DFT results

Calculations on Ge–Si bond cleavage in Ge(SiH₃)(OH)₂-SiH₃ (a cluster model of SiGe) by OH⁻ in aqueous solution (6 additional explicit water molecules, 1 M etchant, associative mechanism) with ωB97M-V/SMD//B3LYP-D4 (remark: this method missed its lab check; the change with temperature is unreliable; ωB97M-V's barriers for Ge and SiGe are far above those from measured etch rates) yield a Gibbs free energy barrier at 80 °C (largest rise from the reactants or any preceding minimum) of 80.1 kJ mol⁻¹ and a decadic logarithm of the Eyring–Polanyi rate per bond in s⁻¹ at 80 °C with etchant at 1 mol dm⁻³ of 1.0.

Calculations on the aqueous cleavage of the Ga-O bond of GaCl2(H2O)-OGa(OH)2(H2O) (a cluster model of Ga2O3) by acid hydrolysis with H3O⁺ (3 further explicit waters, etchant at 1 mol/L, hydrolysis) with ωB97M-V/SMD//B3LYP-D4 (remark: this method missed its lab check; the change with temperature is unreliable; the metal has fewer neighbors than in many solids, so may react far more easily than its film; the metal may hold too few waters; ωB97M-V's barriers on metals are below measured ones; forms with a further bridge, which can be much lower, were left out) yield a Gibbs free energy barrier at 80 °C (largest rise from the reactants or any preceding minimum) of 28.1 kJ mol⁻¹, a decadic logarithm of the Eyring–Polanyi rate per bond in s⁻¹ at 80 °C with etchant at 1 mol dm⁻³ of 8.7, a Gibbs free energy barrier at 160 °C (largest rise from the reactants or any preceding minimum) of 38.4 kJ mol⁻¹ and a decadic logarithm of the Eyring–Polanyi rate per bond in s⁻¹ at 160 °C with etchant at 1 mol dm⁻³ of 8.3.

Calculations on aqueous-phase Si–N bond breaking by H₃PO₄ in silicon nitride modeled by the Si(OH)₃-NHSiH₃ cluster (6 additional explicit water molecules, 1 M etchant, associative mechanism) with ωB97M-V/SMD//B3LYP-D4 (remark: this method missed its lab check; the change with temperature is unreliable; ωB97M-V's Si-N barriers are far below those from measured etch rates) yield a Gibbs free energy barrier at 80 °C (largest rise from the reactants or any preceding minimum) of 48.2 kJ mol⁻¹, a decadic logarithm of the Eyring–Polanyi rate per bond in s⁻¹ at 80 °C with etchant at 1 mol dm⁻³ of 5.7, a Gibbs free energy barrier at 160 °C (largest rise from the reactants or any preceding minimum) of 65.3 kJ mol⁻¹ and a decadic logarithm of the Eyring–Polanyi rate per bond in s⁻¹ at 160 °C with etchant at 1 mol dm⁻³ of 5.1.

Calculations on F⁻ attack on a Ge(OH)₃-OGe(OH)₃ cluster representing GeO₂ with Ge–O bond rupture in aqueous medium (4 additional explicit water molecules, 1 M etchant, associative mechanism) with ωB97M-V/SMD//B3LYP-D4 (remark: this method missed its lab check; the change with temperature is unreliable) yield a Gibbs free energy barrier at 80 °C (largest rise from the reactants or any preceding minimum) of 61.6 kJ mol⁻¹ and a decadic logarithm of the Eyring–Polanyi rate per bond in s⁻¹ at 80 °C with etchant at 1 mol dm⁻³ of 3.8.